## In2Al2P3As [R3m]
DFT (PBE) results
unit-cell edge length a: 4.091 Å
lattice parameter c: 40.02 Å